Computed values

LuBiO4 (space group P2/m) / r2SCAN+rVV10 / E_f: -1.97 eV/atom
La3Fe4Si4 (space group I4/mmm) / r²SCAN / E_f: -0.48 eV/atom
cubic perovskite SrFeO3 (space group Pm-3m, #221) / r2SCAN+U / E_f: -2.24 eV/atom
hexagonal AcIr3B2 (space group P6/mmm, #191) / r²SCAN / E_f: -0.60 eV/atom